First-principles data

crystal & symmetry & case & theory & result \\
\hline
L12 Pt$_{3}$Fe & - & (111)-oriented surface, Pt3Fe termination above Pt3Fe & r²SCAN & half the trace of the surface stress tensor (tensile positive) 3.5 N/m \\
ErPS & Pnma, no. 62 & (100)-oriented surface, P termination above ErS & r²SCAN & surface energy 0.85 J m⁻² \\